| crystal | space group | functional | Curie temperature [K] | magnon bandwidth [meV] |
|---|---|---|---|---|
| Ti4Mn3Cu | P4/mmm | r2SCAN meta-GGA | 630 | 433 |